Σ49 (9-14)[11-2] symmetric tilt grain boundary in bcc W by r2SCAN → shortest W-W distance 2.54 Å